Simulation summary

- Co₂Ni₂Pt₅ [C2/m]: r2SCAN ΔEf -0.10 eV per atom
- K₂ReF₆ [P-3m1]: r2SCAN occupation n_3p per K atom 6.0, potassium 3p band centre (filled states only, valence band top at zero) -12.74 eV, occupation n_5d per Re atom 4.4, rhenium 5d band centre (filled states only, valence band top at zero) -3.47 eV, occupation n_2p per F atom 5.6, fluorine 2p band centre (filled states only, valence band top at zero) -5.03 eV